DFT results

Task: estimate the PBE0-D3(BJ)/SMD//B3LYP-D4 result for OH⁻-mediated Si–N bond breaking in the SiF₃-NHSi(NH₂)₃ cluster model of silicon nitride in water (3 further explicit waters, etchant at 1 mol/L, associative path) (remark: this method missed its lab check; in ωB97M-V/SMD it lies below a neighboring minimum, so is no barrier from that side).
Answer: Gibbs energy of the third transition state relative to the separated reactants (H transfer, 25 °C) -24.6 kJ/mol